Calculated properties

rev-vdW-DF2 predicts that Ir(100) with adsorbed HCHO has a minimum adsorbate–surface C–Ir distance of 2.09 Å, a minimum adsorbate–surface H–Ir distance of 1.77 Å, a minimum adsorbate–surface O–Ir distance of 2.14 Å, a longest C-H bond length in the adsorbate of 1.27 Å and an intramolecular C–O bond length of the adsorbed species of 1.41 Å.